With VASP (PBEsol, Makov-Payne), we obtain for three-coordinated O vacancy next to Nb and Mg dopants in HfO2 (Δμ(O) = −2 eV) a U_eff of 0.453 eV and a binding energy E_bind of 1.64 eV.